According to ωB97M-V/SMD//B3LYP-D4, the aqueous cleavage of the Si-N bond of Si(NH2)3-NH2 (a cluster model of silicon nitride) by OH⁻ (2 further explicit waters, etchant at 1 mol/L, associative path) (remark: this method missed its lab check) has an electronic energy of the product complex relative to the separated reactants of -92.3 kJ/mol. According to ωB97M-V/SMD//B3LYP-D4, the aqueous cleavage of the Zr-O bond of Zr(OSiH3)2(OH)-OSiH3 (a cluster model of a silicate of Zr) by HCl (3 further explicit waters, etchant at 1 mol/L, its parts already together, a path on which the metal first binds the new group) (remark: this method missed its lab check; includes the metal's uptake of water; the metal may hold too few waters; forms with a further bridge, which can be much lower, were left out) has an electronic energy of the product complex relative to the separated reactants of -116.7 kJ/mol. At the ωB97M-V/SMD//B3LYP-D4 level, Si-O bond breaking by HF(aq) in SiO2 modeled as a SiF3-OSiF3 cluster (3 further explicit waters, etchant at 1 mol/L, associative path) (remark: this method missed its lab check) shows an electronic energy of the product complex relative to the separated reactants of -84.3 kJ/mol. According to ωB97M-V/SMD//B3LYP-D4, the TaO(OH)2-NHTaO(OH)2 + H2O reaction (aq, Ta–N cleavage, cluster model of oxidized Ta nitride surface) (3 further explicit waters, in pure water, hydrolysis) (remark: this method missed its lab check; includes the metal's uptake of water; the metal may hold too few waters; forms with a further bridge, which can be much lower, were left out) has an electronic energy of the product complex relative to the separated reactants of -224.5 kJ/mol. According to ωB97M-V/SMD//B3LYP-D4, Si-O bond breaking by H3PO4(aq) in SiO2 modeled as a Si(OH)3-OSi(OH)2F cluster (3 further explicit waters, etchant at 1 mol/L, associative path) (remark: this method missed its lab check) has an electronic energy of the product complex relative to the separated reactants of -59.0 kJ/mol. At the ωB97M-V/SMD//B3LYP-D4 level, Si-Ge bond oxidation in SiGe (modeled as a Si(OH)3-Ge(GeH3)3 cluster) by peracetic acid (PAA) in aqueous solution (3 further explicit waters, etchant at 1 mol/L, multistep oxidation) (remark: this method missed its lab check) shows an electronic energy of the product complex relative to the separated reactants of -522.3 kJ/mol. According to ωB97M-V/SMD//B3LYP-D4, the NH3-facilitated splitting of the Si–N linkage of Si(OH)2F-NHSiH3 (a molecular model of silicon nitride) by water in aqueous media (3 further explicit waters, etchant at 1 mol/L, associative path) (remark: this method missed its lab check) has an electronic energy of the product complex relative to the separated reactants of -82.5 kJ/mol. At the ωB97M-V/SMD//B3LYP-D4 level, the aqueous cleavage of the Si-Ge bond of Si(OH)3-GeH3 (a cluster model of SiGe) by water (helped by H3PO4) (3 further explicit waters, etchant at 1 mol/L, associative path) (remark: this method missed its lab check) shows an electronic energy of the product complex relative to the separated reactants of -127.0 kJ/mol. At the ωB97M-V/SMD//B3LYP-D4 level, the aqueous cleavage of the Si-Ge bond of SiH2(OH)-GeH3 (a cluster model of SiGe) by F⁻ with NH4⁺ (3 further explicit waters, etchant at 1 mol/L, its parts already together, associative path) (remark: this method missed its lab check) shows an electronic energy of the product complex relative to the separated reactants of -110.3 kJ/mol. According to ωB97M-V/SMD//B3LYP-D4, the aqueous cleavage of the Si-O bond of Si(OH)3-OH by water (helped by F⁻) (3 further explicit waters, etchant at 1 mol/L, associative path) (remark: this method missed its lab check) has an electronic energy of the product complex relative to the separated reactants of -61.2 kJ/mol. According to ωB97M-V/SMD//B3LYP-D4, the aqueous cleavage of the Si-Si bond of Si(OH)F-Si on an edge of a ten-atom silicon cage capped with H, as on a (100) face (a cluster model of silicon), by HF with H3O⁺ (3 further explicit waters, etchant at 1 mol/L, its parts already together, associative path) (remark: this method missed its lab check) has an electronic energy of the product complex relative to the separated reactants of -151.4 kJ/mol. According to ωB97M-V/SMD//B3LYP-D4, the aqueous cleavage of the Si-O bond of Si(OH)2-O in the ring Si(OH)2O(SiH2O)3 (a cluster model of SiO2) by HF2⁻ with NH4⁺ (3 further explicit waters, etchant at 1 mol/L, its parts already together, associative path) (remark: this method missed its lab check) has an electronic energy of the product complex relative to the separated reactants of -58.7 kJ/mol. At the ωB97M-V/SMD//B3LYP-D4 level, aqueous-phase scission of the tungsten–oxygen bond in WO2(OH)-OWO2OH (a molecular model for WO3) by the HF2⁻ ion (6 further explicit waters, etchant at 1 mol/L, a path on which the metal first binds the new group) (remark: this method missed its lab check; includes the metal's uptake of water; the metal may hold too few waters; forms with a further bridge, which can be much lower, were left out) shows an electronic energy of the product complex relative to the separated reactants of -161.5 kJ/mol. According to ωB97M-V/SMD//B3LYP-D4, solution-phase oxidation of the Si-Si linkage of SiH3-SiH3 (a molecular cluster representing silicon) by HO2⁻ in water (no further explicit waters, etchant at 1 mol/L, multistep oxidation) (remark: this method missed its lab check; with so few waters the separated reactants lie too high, so the etchant seems too reactive) has an electronic energy of the product complex relative to the separated reactants of -563.8 kJ/mol. At the ωB97M-V/SMD//B3LYP-D4 level, H3O⁺-promoted hydrolysis in water of the In-O bond in In(OH)2(H2O)-OSi(OH)3, a cluster model of indium silicate (3 further explicit waters, etchant at 1 mol/L, hydrolysis) (remark: this method missed its lab check; includes the metal's uptake of water; the metal may hold too few waters; forms with a further bridge, which can be much lower, were left out) shows an electronic energy of the product complex relative to the separated reactants of -122.8 kJ/mol. According to ωB97M-V/SMD//B3LYP-D4, the aqueous cleavage of the Si-N bond of Si(OSiH3)(NH2)2-NHSiH3 (a cluster model of silicon oxynitride) by OH⁻ with N(CH3)4⁺ (3 further explicit waters, etchant at 1 mol/L, its parts already together, associative path) (remark: this method missed its lab check) has an electronic energy of the product complex relative to the separated reactants of -101.9 kJ/mol.